DFT results

## TaW2S3Se3 (Cm), sheet, 1 layer
rVV10 results
cleavage energy Ecl: 0.5 J/m²

## FeF3 (I41/amd), Ru substituting for Fe, 1 in 8
r2SCAN meta-GGA results
lattice parameter along the a axis: 7.333 Å
c-axis lattice parameter: 10.36 Å
mean dopant–neighbour distance over the 6 closest atoms: 1.979 Å
relative change in volume per atom: 0.765 %

## Ag3Pt, (010) surface slab, thickness ≈ 8 Å, indexed as {110} in the underlying cubic cell
DFT (PBEsol) results
lattice parameter along the a axis: 4.918 Å
unit cell dimension b: 9.407 Å
average nearest-neighbor distance: 2.741 Å
distance between the outermost atomic planes: 7.064 Å

## Co3Ni2Si5 (P4/mmm)
DFT-LDA results
remark: doubtful: it includes the strain energy of another functional's geometry
formation energy from the elements: -0.5 eV per atom

## Ti2WAl (P4/mmm), Ga substituting for Al, 1 in 8
HSE06 hybrid DFT results
substitution energy E_sub: -0.2 eV

## Al3Cu3Nb2Ni3Ti (Imm2)
r2SCAN meta-GGA results
density ρ: 7.086 g/cc
average nearest-neighbor distance: 2.551 Å
lattice parameter along the a axis: 4.215 Å
unit cell dimension b: 12.67 Å
c-axis lattice parameter: 5.979 Å
average distance between Ti and its 8 nearest neighbours: 2.546 Å

## Ba3LaO4 (I4/mmm), (100) surface, 10.7 Å slab
r2SCAN meta-GGA results
calculated band gap: 0.0 eV

## chalcopyrite CuGaSe2, (110) surface, 7.9 Å slab
DFT (PBEsol) results
electron affinity χ: 4.1 eV
measured: CuGaSe2 (I-42d): electron affinity = 4 eV